Simulation summary

r2SCAN with half a core hole run on non-crystalline In–Ga–Zn oxide with [In]:[Ga]:[Zn] = 2:3:1, O atom (neighbours Zn at 2.00 Å (which has 5 O), Zn at 2.02 Å (5 O), In at 2.14 Å (6 O), In at 2.21 Å (6 O)), melt-quench model no. 5, without defects, 1 eV smearing, energy calibration from the experimental ZnO peak position (remark: not checked against measurements; a learned potential made the glass) finished: O K-edge XAS peak cross-section (1st of 4 peaks) = 0.75 Mb, σ_abs at O K-edge peak 2 of 4 = 1.07 Mb, absolute height of the 3rd of 4 oxygen K-edge absorption peaks = 0.78 Mb, O K-edge absorption cross section at the 4th of 4 peaks = 0.37 Mb
r2SCAN with half a core hole run on a-InGaO (In:Ga = 2:1), O atom (neighbours Ga at 1.92 Å (which has 5 O), In at 2.06 Å (6 O), In at 2.13 Å (6 O)), melt-quench model no. 3, without defects, 1 eV smearing, energy calibration from the experimental ZnO peak position (remark: not checked against measurements; a learned potential made the glass) finished: O K-edge XAS peak cross-section (1st of 2 peaks) = 0.85 Mb, σ_abs at O K-edge peak 2 of 2 = 0.94 Mb
r2SCAN with half a core hole run on a-InZnO (In:Zn = 2:1), O atom (of a hydroxyl; neighbours Zn at 2.11 Å (which has 4 O), In at 2.35 Å (6 O), In at 2.44 Å (6 O); H at 0.972 Å; 0.97 Å from the defect) at interstitial H (charge +1; as a hydroxyl; nearest metals Zn at 2.4 Å, In at 2.8 Å, In at 2.8 Å, In at 2.9 Å and In at 3.2 Å), 1 eV smearing, energy calibration from the experimental ZnO peak position (remark: not checked against measurements; a learned potential made the glass) finished: O K-edge XAS peak cross-section (1st of 2 peaks) = 1.28 Mb, σ_abs at O K-edge peak 2 of 2 = 0.97 Mb
LAK with a full core hole on r2SCAN geometries run on a-GaZnO (Ga:Zn = 2:1), O atom (neighbours Zn at 1.87 Å (which has 4 O), Ga at 1.88 Å (5 O), Zn at 1.95 Å (4 O)), melt-quench model no. 8, without defects, 1 eV smearing, energy calibration from the experimental ZnO peak position (remark: not checked against measurements; a learned potential made the glass) finished: O K-edge XAS peak cross-section (1st of 3 peaks) = 1.14 Mb, σ_abs at O K-edge peak 2 of 3 = 0.62 Mb, absolute height of the 3rd of 3 oxygen K-edge absorption peaks = 0.39 Mb
LAK with a full core hole on r2SCAN geometries run on a-GaZnO (Ga:Zn = 1:5), O atom (neighbours Zn at 1.97 Å (which has 3 O), Zn at 1.98 Å (4 O), Zn at 1.98 Å (3 O), Zn at 1.98 Å (4 O); 2.65 Å from the defect) at an O vacancy (charge 0; the missing O was bonded to 4 Zn; nearest metals Zn at 1.5 Å, Zn at 1.8 Å, Zn at 1.9 Å, Zn at 2.5 Å and Zn at 3.3 Å), 1 eV smearing, energy calibration from the experimental ZnO peak position (remark: not checked against measurements; a learned potential made the glass) finished: O K-edge XAS peak cross-section (1st of 3 peaks) = 0.87 Mb, σ_abs at O K-edge peak 2 of 3 = 0.98 Mb, absolute height of the 3rd of 3 oxygen K-edge absorption peaks = 0.52 Mb
r2SCAN with a full core hole run on Ga2O3 (amorphous), O atom (neighbours Ga at 1.80 Å (which has 4 O), Ga at 1.84 Å (4 O), Ga at 2.10 Å (5 O); 2.5 Å from the defect) at an O vacancy (charge 0; the missing O was bonded to 4 Ga; nearest metals Ga at 1.2 Å, Ga at 1.7 Å, Ga at 2.2 Å, Ga at 2.5 Å and Ga at 3.5 Å), 1 eV smearing, energy calibration from the experimental ZnO peak position (remark: not checked against measurements; a learned potential made the glass) finished: O K-edge XAS peak cross-section (1st of 4 peaks) = 1.36 Mb, σ_abs at O K-edge peak 2 of 4 = 0.75 Mb, absolute height of the 3rd of 4 oxygen K-edge absorption peaks = 0.51 Mb, O K-edge absorption cross section at the 4th of 4 peaks = 0.43 Mb
r2SCAN with a full core hole run on non-crystalline In–Ga–Zn oxide with [In]:[Ga]:[Zn] = 2:1:1, O atom (neighbours Ga at 1.84 Å (which has 4 O), Ga at 1.90 Å (4 O), In at 2.14 Å (5 O); 2.1 Å from the defect) at an O vacancy (charge +2; the missing O was bonded to 1 In, 2 Ga and 1 Zn; nearest metals In at 1.9 Å, Ga at 2.2 Å, Zn at 2.2 Å, Ga at 2.3 Å and Zn at 2.9 Å), 1 eV smearing, energy calibration from the experimental ZnO peak position (remark: not checked against measurements; a learned potential made the glass) finished: O K-edge XAS peak cross-section (1st of 4 peaks) = 0.82 Mb, σ_abs at O K-edge peak 2 of 4 = 0.91 Mb, absolute height of the 3rd of 4 oxygen K-edge absorption peaks = 1.04 Mb, O K-edge absorption cross section at the 4th of 4 peaks = 0.44 Mb
r2SCAN with a full core hole run on InGaZnO4 (amorphous), O atom (neighbours Ga at 1.86 Å (which has 5 O), Ga at 1.89 Å (5 O), In at 2.16 Å (5 O)), melt-quench model no. 6, without defects, 1 eV smearing, energy calibration from the experimental ZnO peak position (remark: not checked against measurements; a learned potential made the glass) finished: O K-edge XAS peak cross-section (1st of 3 peaks) = 0.97 Mb, σ_abs at O K-edge peak 2 of 3 = 0.67 Mb, absolute height of the 3rd of 3 oxygen K-edge absorption peaks = 0.76 Mb
r2SCAN with half a core hole run on amorphous In-Ga-Zn oxide (In:Ga:Zn = 3:2:1), mean spectrum of 8 random O atoms, defect-free, quenched sample 8, 1 eV broadening, energy scale calibrated to ZnO's measured peak (remark: not checked against measurements; a learned potential made the glass) finished: height of the only peak in the O K-edge absorption cross-section = 1.02 Mb
r2SCAN with a full core hole run on a-GaZnO (Ga:Zn = 1:1), O atom (of a hydroxyl; neighbours Ga at 1.88 Å (which has 4 O), Ga at 1.90 Å (4 O); H at 1.003 Å; 1.0 Å from the defect) at interstitial H (charge +1; as a hydroxyl; nearest metals Ga at 2.4 Å, Ga at 2.5 Å, Zn at 2.8 Å, Zn at 2.8 Å and Ga at 3.0 Å), 1 eV smearing, energy calibration from the experimental ZnO peak position (remark: not checked against measurements; a learned potential made the glass) finished: height of the only peak in the O K-edge absorption cross-section = 1.44 Mb
LAK with a full core hole on r2SCAN geometries run on amorphous In-Ga-Zn oxide (In:Ga:Zn = 1:4:1), O atom (neighbours Ga at 1.84 Å (which has 4 O), Ga at 1.86 Å (4 O), Zn at 2.01 Å (4 O); 2.18 Å from the defect) at an O vacancy (charge +2; the missing O was bonded to 2 Ga and 1 Zn; nearest metals Ga at 2.0 Å, Ga at 2.3 Å, Ga at 2.6 Å, Zn at 2.7 Å and In at 3.4 Å), 1 eV broadening, energy scale calibrated to ZnO's measured peak (remark: not checked against measurements; a learned potential made the glass; includes a lasting rearrangement of the glass) finished: O K-edge XAS peak cross-section (1st of 2 peaks) = 1.16 Mb, σ_abs at O K-edge peak 2 of 2 = 0.88 Mb
r2SCAN with half a core hole run on a-InZnO (In:Zn = 1:3), O atom (of a hydroxyl; neighbours Zn at 2.06 Å (which has 4 O), Zn at 2.07 Å (4 O), Zn at 2.12 Å (4 O); H at 0.972 Å; 0.97 Å from the defect) at interstitial H (charge +1; as a hydroxyl; nearest metals Zn at 2.3 Å, Zn at 2.4 Å, Zn at 2.5 Å, Zn at 2.8 Å and In at 3.3 Å), 1 eV smearing, energy calibration from the experimental ZnO peak position (remark: not checked against measurements; a learned potential made the glass; includes a lasting rearrangement of the glass) finished: O K-edge XAS peak cross-section (1st of 3 peaks) = 0.97 Mb, σ_abs at O K-edge peak 2 of 3 = 1.46 Mb, absolute height of the 3rd of 3 oxygen K-edge absorption peaks = 0.58 Mb
r2SCAN with half a core hole run on a-InZnO (In:Zn = 1:5), O atom (neighbours Zn at 1.91 Å (which has 4 O), Zn at 1.97 Å (4 O), Zn at 2.02 Å (4 O), In at 2.25 Å (6 O)), melt-quench model no. 1, without defects, 1 eV smearing, energy calibration from the experimental ZnO peak position (remark: not checked against measurements; a learned potential made the glass) finished: O K-edge XAS peak cross-section (1st of 4 peaks) = 1.05 Mb, σ_abs at O K-edge peak 2 of 4 = 1.05 Mb, absolute height of the 3rd of 4 oxygen K-edge absorption peaks = 0.79 Mb, O K-edge absorption cross section at the 4th of 4 peaks = 0.46 Mb
r2SCAN with half a core hole run on a-InZnO (In:Zn = 5:1), O atom (neighbours Zn at 2.09 Å (which has 4 O), In at 2.11 Å (5 O), Zn at 2.15 Å (5 O), In at 2.17 Å (6 O)), melt-quench model no. 3, without defects, 1 eV smearing, energy calibration from the experimental ZnO peak position (remark: not checked against measurements; a learned potential made the glass) finished: O K-edge XAS peak cross-section (1st of 3 peaks) = 0.96 Mb, σ_abs at O K-edge peak 2 of 3 = 1.23 Mb, absolute height of the 3rd of 3 oxygen K-edge absorption peaks = 0.75 Mb
LAK with a full core hole on r2SCAN geometries run on non-crystalline In–Ga–Zn oxide with [In]:[Ga]:[Zn] = 1:1:4, O atom (neighbours Zn at 1.90 Å (which has 5 O), Zn at 1.90 Å (4 O), Zn at 1.94 Å (4 O)), melt-quench model no. 5, without defects, 1 eV smearing, energy calibration from the experimental ZnO peak position (remark: not checked against measurements; a learned potential made the glass) finished: O K-edge XAS peak cross-section (1st of 3 peaks) = 0.96 Mb, σ_abs at O K-edge peak 2 of 3 = 0.48 Mb, absolute height of the 3rd of 3 oxygen K-edge absorption peaks = 0.48 Mb
r2SCAN with a full core hole run on a-InGaO (In:Ga = 1:5), O atom (neighbours Ga at 1.84 Å (which has 4 O), Ga at 1.84 Å (4 O), In at 2.26 Å (6 O)), melt-quench model no. 3, without defects, 1 eV smearing, energy calibration from the experimental ZnO peak position (remark: not checked against measurements; a learned potential made the glass) finished: O K-edge XAS peak cross-section (1st of 2 peaks) = 1.27 Mb, σ_abs at O K-edge peak 2 of 2 = 0.96 Mb